reaction HCOOH* + F* → HCOO* + HF* on the Mo(321) surface
functional: rev-vdW-DF2
remark: this method missed its lab check
activation barrier from reactants adsorbed at infinite separation: 0.74 eV

reaction CH3C(O)2CHC(CH)O* + O* → CH3C(O)2CHC(C)O* + OH* on the Ru(10-11) surface
functional: r2SCAN+rVV10//rev-vdW-DF2
remark: the same calculation in rev-vdW-DF2 missed its lab check
activation barrier from reactants adsorbed at infinite separation: 1.65 eV

elementary step cyclo[C(C)CHCHCHCH]* + O* -> cyclo[C(C)CCHCHCH]* + OH* on the Rh(111) surface
functional: RPBE//rev-vdW-DF2
activation barrier from reactants adsorbed at infinite separation: 1.74 eV

surface reaction C5H5* + O* → cyclo[CCHCHCHCH]* + OH* over Ir(111)
functional: optB88-vdW//rev-vdW-DF2
remark: the same calculation in rev-vdW-DF2 missed its lab check
activation barrier from reactants adsorbed at infinite separation: 1.71 eV

reaction TiCl* + H* → Ti* + HCl* on Si-terminated C54-TiSi2(111)
functional: optB88-vdW//rev-vdW-DF2
remark: the same calculation in rev-vdW-DF2 missed its lab check
activation barrier from reactants adsorbed at infinite separation: 2.29 eV